First-principles data

compound; space group; case; theory; result
Fe-Pd-Au compound FePd3Au; C2/c, No. 15; (001) face, 9.0 Å film; GGA-PBEsol; "mean nearest-neighbour distance 2.655 Å; separation of the film's two opposite outermost atomic planes 6.943 Å; shortest interatomic distance d_min 2.584 Å"
francium niobium bromide Fr2NbBr6; Fm-3m, No. 225; (110) face, 15.2 Å film; GGA-PBEsol; work function φ 4.25 eV